Computed values

## tetragonal MnFe2Zn (P4/mmm)
DFT-r2SCAN results
magnetisation: 2.00 T
spin polarisation at Fermi level: -49 %

## orthorhombic Fe4O3F5 (Imm2)
r²SCAN+U results
magnetisation: 0.086 T